Calculated properties

PBE0-D3(BJ)//ωB97X-D3(BJ) predicts that the gas-phase dissociative ionization e⁻ + Pt(OH)(dmap) → Pt(OH) + dmap⁺ (rearranged) + 2 e⁻ (dmap: 1-dimethylamino-2-propoxo) (remark: not checked against measurements) has a 0 K thermochemical threshold energy of 8.41 eV. B2GP-PLYP-D3(BJ)//ωB97X-D3(BJ) predicts that the gas-phase dissociative electron attachment e⁻ + MnCp(CO)(OH2) → Mn(CO)(OH2) + Cp⁻ (remark: not checked against measurements; a ground state's spin is unsure; spin-contaminated) has a 0 K thermochemical threshold energy of 1.72 eV. CCSD(T)//ωB97X-D3(BJ) gives the gas-phase electron-impact dissociative ionization e + Si2Br6 → SiBr3⁺ + SiBr3 + 2e (parent molecule: hexabromodisilane) (remark: not checked against measurements) a 0 K thermochemical threshold energy of 10.79 eV. ωB97M-V//ωB97X-D3(BJ) gives the gas-phase dissociative electron attachment e⁻ + As(iPr)3 → As(iPr)2⁻ + iPr (remark: not checked against measurements) a 0 K thermochemical threshold energy of 1.50 eV. B2GP-PLYP-D3(BJ)//ωB97X-D3(BJ) gives the gas-phase dissociative ionization e⁻ + BCpMe2 → BMe2 + Cp⁺ + 2 e⁻ (remark: not checked against measurements) a 0 K thermochemical threshold energy of 11.83 eV. B2GP-PLYP-D3(BJ)//ωB97X-D3(BJ) predicts that dissociative ionization of gaseous ZrCl3(NiPr2) into ZrCl2(NiPr2) + Cl⁺ + 2 e⁻ by electron impact (remark: not checked against measurements) has a 0 K thermochemical threshold energy of 18.07 eV. B2GP-PLYP-D3(BJ)//ωB97X-D3(BJ) gives the gas-phase dissociative electron attachment e⁻ + NiCl2(NCMe) → NiCl(NCMe)⁻ (rearranged) + Cl (NCMe: acetonitrile) (remark: not checked against measurements; the double hybrid and the other functionals disagree) a 0 K thermochemical threshold energy of 0.78 eV. B2GP-PLYP-D3(BJ)//ωB97X-D3(BJ) predicts that the gas-phase dissociative ionization e⁻ + SeCl(NHtBu) → SeCl + NHtBu⁺ (rearranged) + 2 e⁻ (remark: not checked against measurements) has a 0 K thermochemical threshold energy of 7.48 eV. ωB97M-V//ωB97X-D3(BJ) gives the gas-phase ion-pair formation e⁻ + HfCl(NMe2)3 → HfCl(NMe2)2⁻ + NMe2⁺ (rearranged) + e⁻ (remark: not checked against measurements) a 0 K thermochemical threshold energy of 9.52 eV. r2SCAN-D4//ωB97X-D3(BJ) predicts that the gas-phase dissociative ionization e⁻ + Ni(CO)3(NCMe) → Ni(CO)2(NCMe)⁺ (rearranged) + CO + 2 e⁻ (NCMe: acetonitrile) (remark: not checked against measurements; the double hybrid and the other functionals disagree) has a 0 K thermochemical threshold energy of 8.47 eV. r2SCAN-D4//ωB97X-D3(BJ) predicts that the gas-phase dissociative ionization e⁻ + Ge(NH2)(dmamp) → Ge(dmamp) + NH2⁺ + 2 e⁻ (dmamp: 1-dimethylamino-2-methyl-2-propoxo) (remark: not checked against measurements) has a 0 K thermochemical threshold energy of 14.40 eV. B2GP-PLYP-D3(BJ)//ωB97X-D3(BJ) predicts that the gas-phase dissociative ionization e⁻ + TiCl3(hfac) → TiCl3⁺ + hfac + 2 e⁻ (hfac: hexafluoroacetylacetonato) (remark: not checked against measurements) has a 0 K thermochemical threshold energy of 12.89 eV. CCSD(T)//ωB97X-D3(BJ) predicts that the gas-phase dissociative electron attachment e⁻ + ZnH(OSiMe3) → ZnH⁻ + OSiMe3 (remark: not checked against measurements) has a 0 K thermochemical threshold energy of 4.03 eV. CCSD(T)//ωB97X-D3(BJ) predicts that the gas-phase dissociative ionization e⁻ + AsMe2(NEt2) → AsMe2⁺ + NEt2 + 2 e⁻ (remark: not checked against measurements) has a 0 K thermochemical threshold energy of 10.32 eV. r2SCAN-D4//ωB97X-D3(BJ) predicts that the gas-phase dissociative ionization e⁻ + TeMe(NEt2) → Te(NEt2)⁺ + CH3 + 2 e⁻ (remark: not checked against measurements; a ground state's spin is unsure) has a 0 K thermochemical threshold energy of 9.01 eV. CCSD(T)//ωB97X-D3(BJ) predicts that the gas-phase dissociative ionization e⁻ + AlH(NMe2) → AlH + NMe2⁺ (rearranged) + 2 e⁻ (remark: not checked against measurements) has a 0 K thermochemical threshold energy of 8.24 eV. CCSD(T)//ωB97X-D3(BJ) predicts that the gas-phase dissociative electron attachment e⁻ + Ru(NMe2)2 → Ru(NMe2) + NMe2⁻ (remark: not checked against measurements) has a 0 K thermochemical threshold energy of 2.59 eV. CCSD(T)//ωB97X-D3(BJ) gives the gas-phase dissociative ionization e⁻ + BH(iPr)2 → B(iPr)2 + H⁺ + 2 e⁻ (remark: not checked against measurements) a 0 K thermochemical threshold energy of 18.03 eV. B2GP-PLYP-D3(BJ)//ωB97X-D3(BJ) gives the gas-phase ion-pair formation e⁻ + V(NHMe)4 → V(NHMe)3⁻ + NHMe⁺ (rearranged) + e⁻ (remark: not checked against measurements) a 0 K thermochemical threshold energy of 9.02 eV. r2SCAN-D4//ωB97X-D3(BJ) predicts that the gas-phase dissociative ionization e⁻ + GeMe3(dmp) → GeMe2(dmp)⁺ + CH3 + 2 e⁻ (dmp: 3-dimethylaminopropyl) (remark: not checked against measurements) has a 0 K thermochemical threshold energy of 7.27 eV. CCSD(T)//ωB97X-D3(BJ) predicts that the gas-phase dissociative ionization e⁻ + Hf(GeH3)Cl3 → Hf(GeH3)Cl2 + Cl⁺ + 2 e⁻ (remark: not checked against measurements) has a 0 K thermochemical threshold energy of 18.30 eV. B2GP-PLYP-D3(BJ)//ωB97X-D3(BJ) gives the gas-phase dissociative ionization e⁻ + LaCl2(NEt2) → LaCl2⁺ + NEt2 + 2 e⁻ (remark: not checked against measurements) a 0 K thermochemical threshold energy of 9.73 eV. ωB97M-V//ωB97X-D3(BJ) predicts that the gas-phase dissociative electron attachment e⁻ + MoO2(NH2)(iPr-amd) → MoO2(NH2)⁻ + iPr-amd (iPr-amd: N,N'-diisopropylacetamidinato) (remark: not checked against measurements) has a 0 K thermochemical threshold energy of 2.02 eV. CCSD(T)//ωB97X-D3(BJ) gives the gas-phase dissociative ionization e⁻ + BBr3(thf) → BBr3⁺ + THF + 2 e⁻ (thf: tetrahydrofuran) (remark: not checked against measurements) a 0 K thermochemical threshold energy of 11.35 eV.